DFT (PBEsol) gives the (11-20) surface of trigonal ordered Cd0.5Hg0.5Te (P3m1) (d_slab = 9.2 Å) an electron affinity of 4.03 eV.
DFT (r2SCAN) predicts that a nitrogen substitutional on oxygen (next to 1 Ge, 1 Hf and 1 Si) in orthorhombic HfGeSi2O8 (Cmm2) (1 of 16 replaced) has a substitution energy of 4.87 eV.
HLE17 predicts that a niobium substitutional on magnesium (site 2 of 2) in trigonal Mg2SiO4 (dimagnesium silicate) (P-3m1) (1 of 12 replaced) has a net spin moment of the cell of 3.02 μB and a largest spin moment on one atom of 2.202 μB.
r²SCAN+D3(BJ) predicts that the (100) surface of monoclinic Sc2Cu2Zn3 (C2/m) (d_slab = 4.2 Å) has a density of states within about 0.2 eV of the Fermi level of 0.680 states/eV per atom.
optPBE-vdW predicts that Ca2PdZn4Si3 (P-4m2) has a density of states within about 0.4 eV of the Fermi level of 0.324 states/eV per atom.
AM05 predicts that tetragonal NbCrN (P4/nmm) has a density of states within about 0.4 eV of the Fermi level of 0.392 states/eV per atom.
LDA (VWN) predicts that the (100) surface of monoclinic ZrNbNO3 (P21) (d_slab = 14.9 Å) has a calculated smallest direct gap of 2.549 eV.
DFT (PBEsol) gives a tin substitutional on aluminum in hexagonal Ba3AlN3 (P63/m) (1 of 6 replaced) a calculated widest gap near the Fermi level of 0.221 eV and a calculated gap between filled and empty levels of 0.000 eV.
r²SCAN+SOC gives a neutral Se vacancy in CuAsSe (Pnma) (24-atom cell) a density of states within about 0.4 eV of the Fermi level of 0.145 states/eV per atom.
DFT-LDA predicts that a (111) slab of AuGa2 (ca. 10 Å thick, outermost gallium exchanged for zinc) has a work function of 4.45 eV.
DFT (PBEsol) predicts that tetragonal Nb6PtGa (I4/mmm) (remark: without LO-TO splitting) has a highest zone-center phonon of 244 cm-1.
hybrid DFT (HSE06) predicts that Pb substituting for Sn (site 2 of 4) in HfSn4S2Se8 (P3m1) (1 in 12) has a calculated widest gap near the Fermi level of 0.930 eV and a calculated gap between filled and empty levels of 0.930 eV.
hybrid DFT (HSE06) predicts that a neutral Sn vacancy (site 1 of 2) in PbSn2S3 (P-1) (36-atom cell) has a calculated widest gap near the Fermi level of 1.610 eV and a calculated gap between filled and empty levels of 0.000 eV.
vdW-DF3-opt2 predicts that the (010) surface of monoclinic Zr2CoGa (P21/m) (d_slab = 3.7 Å) (remark: doubtful: it includes the strain energy of another functional's geometry) has a surface energy of 1.89 J/m2.
DFT (PBEsol) predicts that the (100) surface of Fe4CoPdNi2 (I4mm) (5.4 Å film) has a mean distance to the nearest neighbour of 2.438 Å, a distance between the film's outermost nuclei of 3.752 Å and a shortest distance between two atoms of 2.356 Å.
hybrid DFT (HSE06) gives the (110) surface of tetragonal SrCa2Al (P4mm) (d_slab = 5.4 Å) (remark: doubtful) a density of states within about 0.2 eV of the Fermi level of 0.750 states/eV per atom.
DFT (r2SCAN) gives the (11-20) surface of CdZn2S3 (R3m) (7.8 Å film) an ionization potential of 6.38 eV.
DFT (r2SCAN) gives the (001) surface of orthorhombic GaS (gallium monosulfide) (Pnnm) (d_slab = 10.9 Å) a surface energy of 0.65 J/m2.
rev-vdW-DF2 gives a neutral native palladium interstitial in tetragonal CaLaPd5As2 (P4/mmm) (relative to the pure elements, supercell of 36 atoms) (remark: doubtful: it includes the strain energy of another functional's geometry) a formation energy of 2.35 eV.
DFT (r2SCAN) gives the (100) surface of orthorhombic Pt3Si (d_slab = 11.0 Å) a mean distance to the nearest neighbour of 2.354 Å, a distance between the film's outermost nuclei of 10.03 Å and a shortest distance between two atoms of 2.268 Å.
DFT (r2SCAN) gives the (001) surface of Ca2BN2F (Pnma) (14.9 Å film) a mean distance to the nearest neighbour of 1.795 Å, a distance between the film's outermost nuclei of 16.18 Å and a shortest distance between two atoms of 1.323 Å.
LMBJ predicts that F substituting for O in FrAsTeO6 (P312) (1 in 18) has a net spin moment of the cell of 1 μB and a largest spin moment on one atom of 0.241 μB.
optB88-vdW predicts that the (100) surface of tetragonal Ti2CuH2 (I4/mmm) (d_slab = 9.3 Å) has a density of states within about 0.2 eV of the Fermi level of 0.702 states/eV per atom.
PET-OMat-S (machine-learned potential) gives cubic Cs2ThI6 (Fm-3m) a volume of 52.6 Å³/atom.